{"compound": "RbBaSrO6Cl", "space_group": "#160", "method": "DD-r2SCANH", "calculated minimum vertical band gap [eV]": 4.479}
{"compound": "ordered Ga0.25Al0.75P0.75As0.25", "space_group": "#6", "method": "GW (G0W0 from HSE06)", "calculated minimum vertical band gap [eV]": 2.627}
{"compound": "ordered Mg0.2Zn0.8Se0.4Te0.6", "space_group": "#119", "system": "+1.2% [001] uniaxial strain", "method": "PBEsol+U", "calculated minimum vertical band gap [eV]": 1.064}
{"compound": "ZnAlBO4", "space_group": "#82", "system": "(001) plane strained biaxially by +0.8%", "method": "hybrid DFT (HSE06)", "calculated minimum vertical band gap [eV]": 6.272}
{"compound": "GaO (gallium(II) oxide)", "space_group": "#44", "system": "uniaxial ε_[010] = +1%, ε⊥ = 0", "method": "revPBE0", "calculated minimum vertical band gap [eV]": 3.521}
{"compound": "Ag2LuGaSe4", "space_group": "I-4", "method": "DFT (r2SCAN)", "calculated minimum vertical band gap [eV]": 1.688}
{"compound": "Lu2BiAsO8", "space_group": "#5", "system": "(001) plane strained biaxially by +2.4%", "method": "HSE12", "remark": "doubtful: the cells may differ in a second way, such as a distortion that only some of them made, so their differences needn't come from the stated change", "calculated minimum vertical band gap [eV]": 3.519}
{"compound": "GeS2 (germanium disulphide)", "space_group": "#122", "system": "(001) plane strained biaxially by -1.5%", "method": "HISS", "calculated minimum vertical band gap [eV]": 4.550, "E_strained − E_unstrained [meV atom⁻¹]": 0.633, "mean in-plane stress σ∥ (positive = tensile) [GPa]": -0.286}
{"compound": "Cs2Na2ZrS3Se", "space_group": "#1", "method": "SG4", "calculated minimum vertical band gap [eV]": 3.196}
{"compound": "BaCa2S3", "space_group": "#71", "method": "HSEsol", "calculated minimum vertical band gap [eV]": 3.221, "mh* (harmonic average over directions) [m_e]": 0.507, "isotropic shear modulus μ (Hill approximation) [GPa]": 34.27, "Young's modulus (Voigt–Reuss–Hill average) [GPa]": 85.41, "Voigt-Reuss-Hill Poisson ratio ν_VRH": 0.246, "aggregate compressional wave velocity VP [km s⁻¹]": 5.494}
{"compound": "cuprite (red copper oxide)", "system": "(110) plane strained biaxially by +1%", "method": "DFT (PBEsol)", "calculated minimum vertical band gap [eV]": 0.521, "measured": "unstrained Cu2O (cuprite, Pn-3m): band gap = 2.2 eV"}
{"compound": "La5LiS8", "space_group": "#82", "method": "hybrid DFT (HSE06)", "calculated minimum vertical band gap [eV]": 2.807}
{"compound": "CsZnAs", "space_group": "#194", "method": "DFT (PBEsol)", "calculated minimum vertical band gap [eV]": 0.347}
{"compound": "In2O3 (diindium trioxide)", "space_group": "#148", "system": "+0.75% [11-20]/[1-100] shear strain", "method": "evGW0@PBEsol", "calculated minimum vertical band gap [eV]": 2.497, "measured": "unstrained In2O3 (bixbyite, Ia-3): band gap = 2.93 eV"}
{"compound": "Zr3PtS4Se2Te2", "space_group": "#1", "method": "rVV10", "calculated minimum vertical band gap [eV]": 0.538}
{"compound": "ZrPtSSe3", "space_group": "P3m1", "system": "+2.25% biaxial strain in the (0001) plane", "method": "HSE06+D3(BJ)", "calculated minimum vertical band gap [eV]": 0.782, "E_strained − E_unstrained [meV atom⁻¹]": 11.95, "mean in-plane stress σ∥ (positive = tensile) [GPa]": 3.828}
{"compound": "MgS", "space_group": "P63/mmc", "system": "on the lattice of MgSe", "method": "r2SCAN+SOC", "calculated minimum vertical band gap [eV]": 3.288}
{"compound": "ordered Ge0.6Si0.4", "space_group": "#166", "method": "DFT (PBEsol)", "calculated minimum vertical band gap [eV]": 0.703}
{"compound": "Sr3PBr3", "space_group": "#221", "method": "hybrid DFT (HSE06)", "calculated minimum vertical band gap [eV]": 2.321, "mh* (harmonic average over directions) [m_e]": 0.438}
{"compound": "SrSn4Se5", "space_group": "#71", "system": "-1% [010] uniaxial strain", "method": "rev-vdW-DF2", "calculated minimum vertical band gap [eV]": 0.256}
{"compound": "MgLa2ZrO6", "space_group": "R-3", "system": "on the lattice of MgLa2TiO6", "method": "hybrid DFT (HSE06)", "calculated minimum vertical band gap [eV]": 6.321}
{"compound": "LuNbO4 (lutetium orthoniobate)", "space_group": "#13", "method": "DFT (PBEsol)", "calculated minimum vertical band gap [eV]": 3.596}
{"compound": "KRhTe2", "space_group": "#166", "method": "M06-HF", "calculated minimum vertical band gap [eV]": 5.761}
{"compound": "ordered MgSe0.5Te0.5", "space_group": "#160", "method": "HSE12", "calculated minimum vertical band gap [eV]": 2.884}